Simulation summary

At the HSE06 level, Cs2TiS3 (space group Cmcm) shows a theoretical minimum direct band gap of 2.29 eV and a theoretical fundamental gap including spin–orbit effects of 2.29 eV.
According to r2SCAN, monoclinic V2O3(SeO4)2 (space group C2/c) has a theoretical minimum direct band gap of 2.46 eV.
According to HSE06, trigonal InGeTe3 (space group P-31m) has a theoretical minimum direct band gap of 1.12 eV and a theoretical fundamental gap including spin–orbit effects of 0.54 eV.
According to HSE06, YTiNbO6 (space group P21/c) has a theoretical minimum direct band gap of 4.95 eV.
According to HSE06, monoclinic Sr2Hf3O8 (space group C2/m) has a theoretical minimum direct band gap of 6.17 eV.
At the HSE06 level, rhombohedral Zn4Se3S (space group R3m) shows a theoretical minimum direct band gap of 2.53 eV.
According to HSE06, orthorhombic barium monoferrite (space group Cmc2_1) has a theoretical minimum direct band gap of 4.69 eV, a density ρ of 4.76 g/cm³ and a ΔE vs. competing phases of -46 meV atom⁻¹. In the lab, it shows a density of 4.806 g/cm³ (orthorhombic, X-ray density, XRD Rietveld refinement).
At the HSE06 level, BiTa2O6F (space group Imma) shows a theoretical minimum direct band gap of 3.82 eV and a theoretical fundamental gap including spin–orbit effects of 3.31 eV.
At the HSE06 level, monoclinic lanthanum magnesium titanate (space group P2_1/c) shows a theoretical minimum direct band gap of 4.95 eV.
According to HSE06, orthorhombic BiSbSe3 (space group Pnma) has a theoretical minimum direct band gap of 1.45 eV and a theoretical fundamental gap including spin–orbit effects of 1.00 eV.
According to HSE06, triclinic Mg4ZrN4 (space group P-1) has a theoretical minimum direct band gap of 2.56 eV, a theoretical fundamental gap including spin–orbit effects of 2.43 eV, a density ρ of 3.54 g/cm³ and a ΔE vs. competing phases of 117 meV atom⁻¹.
At the HSE06 level, α-dibismuth trimolybdenum dodecaoxide shows a theoretical minimum direct band gap of 3.72 eV and a theoretical fundamental gap including spin–orbit effects of 3.46 eV. In the lab, it shows a band gap of 2.88 eV.
According to r2SCAN+U, rhombohedral DyCr(BO3)2 (space group R-3) (remark: 4f levels left out) has a theoretical minimum direct band gap of 3.53 eV.
According to HSE06, Si2S (space group Cmcm) has a theoretical minimum direct band gap of 0.68 eV.
According to HSE06, Cd2Ge2As3P (space group C2) has a theoretical minimum direct band gap of 0.82 eV and a theoretical fundamental gap including spin–orbit effects of 0.77 eV.
According to HSE06, monoclinic barium bromate (space group C2/c) has a theoretical minimum direct band gap of 6.20 eV, a theoretical fundamental gap including spin–orbit effects of 6.16 eV, a density ρ of 3.85 g/cm³ and a ΔE vs. competing phases of 186 meV atom⁻¹.
According to HSE06, monoclinic BiInSeS2 (space group P2_1/m) has a theoretical minimum direct band gap of 2.05 eV, a theoretical fundamental gap including spin–orbit effects of 1.26 eV, a density ρ of 5.73 g/cm³ and a ΔE vs. competing phases of 39 meV atom⁻¹.
According to HSE06, Al2GeTe (space group I-42d) has a theoretical minimum direct band gap of 1.64 eV, a density ρ of 3.94 g/cm³ and a ΔE vs. competing phases of -1 meV atom⁻¹.
At the HSE06 level, tetragonal K4TeO5 (space group P4_2/mnm) shows a theoretical minimum direct band gap of 3.67 eV, a theoretical fundamental gap including spin–orbit effects of 3.66 eV, a density ρ of 3.32 g/cm³ and a ΔE vs. competing phases of 9 meV atom⁻¹.
At the HSE06 level, triclinic lithium lanthanum double tungstate (space group P-1) shows a theoretical minimum direct band gap of 5.26 eV, a density ρ of 6.60 g/cm³ and a ΔE vs. competing phases of 1 meV atom⁻¹.
At the HSE06 level, HoHCl2 (space group P63/mmc) (remark: 4f levels left out) shows a theoretical minimum direct band gap of 5.40 eV and a theoretical fundamental gap including spin–orbit effects of 5.36 eV.
According to HSE06, monoclinic Pb3GeO5 (space group P2_1) has a theoretical minimum direct band gap of 3.48 eV, a theoretical fundamental gap including spin–orbit effects of 3.15 eV, a density ρ of 7.97 g/cm³ and a ΔE vs. competing phases of 4 meV atom⁻¹.
At the HSE06 level, tetragonal CuHg2GaSe4 (space group I-4) shows a theoretical minimum direct band gap of 0.49 eV.
At the r2SCAN+rVV10 level, trigonal AgPbBiTe3 (space group P3m1) shows a theoretical minimum direct band gap of 0.90 eV. When AgPbBiTe3 (cubic, Fm-3m) is measured, the band gap is 0.28 eV.
According to HSE06+D3, α-dilanthanum trisulfide has a theoretical minimum direct band gap of 1.61 eV, a theoretical fundamental gap including spin–orbit effects of 1.56 eV, a density ρ of 5.20 g/cm³ and a ΔE vs. competing phases of -100 meV atom⁻¹. In experiments on La2S3 (Pnma), the density is 4.9 g/cm³ (α, pycnometry). In experiments on La2S3 (phase not stated), the band gap is 2.77 eV. In experiments on La2S3 (γ, Th3P4-defect structure, I-43d), the optical gap is 2.9 eV.
According to r2SCAN+U, monoclinic SrLaFeSnO6 (space group Pc) has a theoretical minimum direct band gap of 2.80 eV and a theoretical fundamental gap including spin–orbit effects of 2.77 eV.
According to HSE06, BaSb2O6 (space group P-31m) has a theoretical minimum direct band gap of 5.01 eV and a density ρ of 5.58 g/cm³.
According to r2SCANh, cubic KMgBO3 (space group P2_13) has a theoretical minimum direct band gap of 6.16 eV, a density ρ of 2.58 g/cm³ and a ΔE vs. competing phases of 1 meV atom⁻¹. In experiments on KMgBO3 (P213), the density is 2.543 g/cm³ (powder, X-ray density, X-ray diffraction).
According to HSE06, SrLaTa2O3N3 (space group P1) has a theoretical minimum direct band gap of 2.00 eV and a theoretical fundamental gap including spin–orbit effects of 1.94 eV.
According to HSE06, rhombohedral Pb4SnTeS4 (space group R3m) has a theoretical minimum direct band gap of 0.71 eV and a theoretical fundamental gap including spin–orbit effects of 0.24 eV.
According to HSE06, pyrochlore Gd2Mn2O7 has a theoretical minimum direct band gap of 2.48 eV.
According to r2SCANh, MgMo2O4 (space group Fd-3m) has a theoretical minimum direct band gap of 2.49 eV, a density ρ of 5.70 g/cm³ and a ΔE vs. competing phases of 119 meV atom⁻¹.